Ti$_3$Zn$_2$Cd (space group No. 65) was studied in GGA-PBEsol, where its K$_0$ equals 110 GPa.
ZrNi$_2$Ge (space group No. 194) was studied in MACE-MPA-0 (machine-learned potential), where its K$_0$ equals 169 GPa.
In$_5$AsSb$_4$ (space group No. 8) was studied in GGA-PBEsol, where its K$_0$ equals 45 GPa.
Within GGA-PBEsol, CsCuC$_2$ (space group No. 123) is found to have a K$_0$ of 30 GPa.
Within GGA-PBEsol, Cu2InAlTe2Se2 (space group P1) is found to have a K$_0$ of 60 GPa.
Within GGA-PBEsol, BaTiAs$_2$O$_8$ (space group No. 164) is found to have a K$_0$ of 68 GPa.
Within PET-OMAD-S (machine-learned potential), Zr$_2$TiN (space group No. 194) is found to have a K$_0$ of 125 GPa.
Within PET-OMAD-S (machine-learned potential), CdHg$_2$ZnS$_4$ (space group No. 121) is found to have a K$_0$ of 63 GPa.
Within GGA-PBEsol, AgPS (space group Pnma) is found to have a K$_0$ of 67 GPa.
LaLuP$_2$ (space group No. 166) was studied in PET-OMAD-S (machine-learned potential), where its K$_0$ equals 74 GPa.
SrMg$_2$P$_2$ (space group No. 164) was studied in r²SCAN, where its K$_0$ equals 59 GPa.
NbOIBr (space group No. 1) was studied in rVV10, where its K$_0$ equals 31 GPa.
Ca$_5$Se$_4$Te (space group No. 87) was studied in GGA-PBEsol, where its K$_0$ equals 49 GPa.
HfTaNbCu (space group No. 216) was studied in GGA-PBEsol, where its K$_0$ equals 166 GPa.
Nb$_3$CoIr$_2$Al$_6$ (space group No. 65) was studied in GGA-PBEsol, where its K$_0$ equals 182 GPa.
Within DFT-LDA, In2Te5 (space group I4/m) is found to have a K$_0$ of 26 GPa.
Within r²SCAN, Sn$_4$Ge$_2$SeTe$_5$ (space group No. 156) is found to have a K$_0$ of 30 GPa.
Within GGA-PBEsol, Ca$_2$WO$_5$ (space group No. 15) is found to have a K$_0$ of 96 GPa.
LiBaOH (space group P4/nmm) was studied in GGA-PBEsol, where its K$_0$ equals 57 GPa.
InSn$_7$ (space group No. 121) was studied in HSE, where its K$_0$ equals 53 GPa.
Within PET-OMat-S+D3(BJ) (machine-learned potential), YScIn2N4 (space group C2/m) is found to have a K$_0$ of 170 GPa.
Within GGA-PBEsol, LaAgOS (space group No. 67) is found to have a K$_0$ of 80 GPa.
Within PET-OMat-S (machine-learned potential), Mn5Mo (space group C2/m) is found to have a K$_0$ of 147 GPa.
Si7Ge (space group I-42m) was studied in GGA-PBEsol, where its K$_0$ equals 91 GPa.